First-principles data

HISS+SOC gives the (1 0 0) tetragonal Hg2SeTe surface (P-4m2, tetragonal) (d_slab = 11.2 Å) a computed minimum direct band gap of 1.007 eV. DFT-HSE06 predicts that the (0 1 0) monoclinic PbSn5Te6 surface (C2/m, monoclinic) (d_slab = 13.4 Å) has a computed minimum direct band gap of 0.836 eV. DFT (LDA) gives the (11-20) trigonal MgCd3S3Se surface (P3m1, trigonal) (d_slab = 6.2 Å) a computed minimum direct band gap of 1.994 eV. HSEsol gives the (0 1 0) monoclinic Sc2Ag2SnS6 surface (C2/m, monoclinic) (d_slab = 16.7 Å) a computed minimum direct band gap of 1.687 eV.